Computed values

HgCdMgS3 (P3m1, trigonal), Al incorporated on the Hg sublattice (site 2 of 2), 1/6 substitution / DFT-PBEsol (remark: doubtful: the moment doesn't fit the electron count, so bands are partly filled on this k-mesh) / total spin moment per cell: 0.555 μB / maximum spin magnetic moment on a single atom: 0.049 μB
SbAsO3 (P21/c, monoclinic), two-dimensional crystal, 3 layers thick / HSE06+D3 / calculated minimum direct band gap: 4.905 eV
KAg3Te2 (C2/m), (100) surface, 15.7 Å film / TM / E_vac − E_CBM: 3.7 eV
AuCuSnBi (P3m1), (11-20) surface, 4.4 Å film / DFT-r2SCAN / E_vac − E_F: 4.4 eV
AuCuSn2 (P3m1), Sb substituting for Sn (site 1 of 8), 1 in 24 / DFT-r2SCAN / D(E) averaged from about 0.4 eV below to about 0.4 eV above E_F: 0.334 states/eV per atom
V2SrBa2O8 (R-3m, rhombohedral), neutral vanadium vacancy, periodic cell with 26 atoms / DFT-r2SCAN (remark: doubtful: the cell's symmetry or starting geometry may have kept it from a lower structure) / calculated widest DOS gap near the Fermi level E_F: 0.691 eV / calculated energy gap between occupied and unoccupied states: 0.691 eV
Sn2Si5C6Ge (R3m) / DFT-r2SCAN / cell parameter a: 3.299 Å / c-axis lattice parameter: 58.54 Å
ReSrO3 (C2/m, monoclinic) / DFT-PBEsol (remark: without LO-TO splitting) / highest phonon wavenumber at q = 0 (without LO–TO splitting): 809 cm^-1
Zn4HgTe5 (I-4m2, tetragonal), As incorporated on the Te sublattice (site 1 of 3), 1/25 substitution / DFT-HSE06 (remark: doubtful: a missing or small moment may come from starting with too little spin, or none) / ΔE_sub: 1.7 eV
Pb4MgS4Se (C2/m, monoclinic) / DFT-HSE06 / ΔH_f: -0.7 eV per atom
Zn2Hg3S2Te3 (Cm) / PBE0-1/3 / calculated energy gap: 0.5 eV
GaCu3Sc2 (R-3m, rhombohedral), Al incorporated on the Ga sublattice, 1/4 substitution / N12 / ΔE_sub: 0.2 eV
Pt5Ir4 (I4/mmm, tetragonal) / DFT-r2SCAN / D(E) averaged from about 0.2 eV below to about 0.2 eV above E_F: 1.519 states/eV per atom
Ni5Ge (C2/m), (100) surface, 11.0 Å film / DFT-PBEsol / D(E) averaged from about 0.2 eV below to about 0.2 eV above E_F: 1.356 states/eV per atom / spin polarization P close to the Fermi level: -42.97 % / maximum spin magnetic moment on a single atom: 0.325 μB
NiLaGe3 (I4mm, tetragonal), (100) slab, 4.4 Å thick / HISS / E_vac − E_F: 4.4 eV
Ru8GeSi7 (P4/mmm, tetragonal) / DFT-PBEsol / ΔH_f: -0.7 eV per atom
Pb5S3Se2 (Fmmm, orthorhombic), Te incorporated on the S sublattice (site 1 of 2), 1/9 substitution / DFT-HSE06 / calculated widest DOS gap near the Fermi level E_F: 0.796 eV / calculated energy gap between occupied and unoccupied states: 0.796 eV
Na8Ca4Ge4ICl23 (P1) / DFT-HSE06 / cell parameter a: 10.16 Å / unit cell dimension b: 10.21 Å / c-axis lattice parameter: 10.33 Å
Si2CGe (C2), (100) surface, 12.0 Å film / DFT-HSE06 (remark: doubtful: it includes the strain energy of another functional's geometry) / E_surf: 1.2 J/m²
Zn4Ca5Sr (P4/mmm, tetragonal) / r²SCAN+rVV10 / D(E) averaged from about 0.2 eV below to about 0.2 eV above E_F: 0.779 states/eV per atom
MgMnPt2 (P4/mmm), Zn substituting for Mn, 1 in 8 / PET-OMat-S (machine-learned potential) (remark: not the ground state) / ΔE_sub: -0.4 eV
Al2InNP2 (Imm2, orthorhombic) / DFT-PBEsol / shear modulus (VRH average): 48.89 GPa / VRH-averaged elastic modulus E: 126.1 GPa / Poisson's ratio ν_H in the Hill approximation: 0.290 / longitudinal sound velocity v_l (polycrystalline): 6.656 km s⁻¹ / aggregate shear-wave velocity V_S: 3.622 km s⁻¹ / Debye temperature from elastic constants: 457.5 K
MoNbS3Se (Cm, monoclinic), two-dimensional crystal, 1L / r²SCAN+D3(BJ) / maximum spin magnetic moment on a single atom: 0.001 μB
HfP2O6F2 (P-3m1, trigonal), two-dimensional crystal, 3 layers thick / MGGAC / VBM depth below vacuum: 8.7 eV